First-principles data

With PET-MAD-S 1.6 (machine-learned potential), we obtain for PbSnSSe (P4/mmm) a ΔHf of -0.53 eV per atom.
Calculations on MoP (molybdenum phosphide) (I4_1md) (in the TaP lattice) with DFT (PBE) yield a N(E) within ~0.2 eV of EF of 0.655 states/eV per atom and a ⟨vF⟩ of 3.775 10⁵ m/s.